Q: What does PBEsol on r2SCAN+rVV10 geometries give for a free-standing ZrO$_2$ slab (parent phase: polar orthorhombic Pca21, orientation: (101), cation layers: 8) (polar direction c, strained -1.5% along both in-plane directions, compensating ions added per 36 Å² cell: 1 OH⁻ on the positive side, 1 H⁺ on the negative side) (remark: not checked against measurements)?
A: The surface energy (mean of both faces, relative to the equally strained crystal and free H2O at 0 K) is 1.09 J/m^2, the energy relative to the bulk monoclinic (P21/c) phase without strain and free H2O at 0 K is 370.8 meV per cation and the bulk energy difference ΔE (equally strained parent crystal minus unstrained monoclinic P21/c) is 64.1 meV per cation.